Q: What does HSE06 give for an O atom (bonded to 1 Ga at 1.94 Å and 3 Zn at 1.98 to 2.09 Å; 2.9 Å from the defect's centre; 2.2 Å into the amorphous InGaZnO4 from the interface) at interstitial O (charge -2; 1.8 Å into the amorphous InGaZnO4 from the interface) in a stack of amorphous SiO2 on amorphous InGaZnO4 (remark: one small model of the interface; includes a wider rearrangement of the stack)?
A: The net charge on O from ground-state IAO population analysis is -1.18 e.